Computed values

According to r²SCAN on HSE06 geometries, Fe on Ga's site next to Sc on Ga's site in wurtzite GaN [P63mc] (charge 0, spin 5/2, about C1 symmetry, nucleus: Ga with 4 N at 1.94 to 1.96 Å, 3.2 Å from the atom with the most spin) (remark: the isotropic part lacks core polarization; in a test radical the isotropic part was over 25% off the all-electron value) has an isotropic hyperfine parameter a(⁶⁹Ga) of 8.14 MHz and a ⁶⁹Ga anisotropic hyperfine parameter b (A∥ = a + 2b) of 1.21 MHz.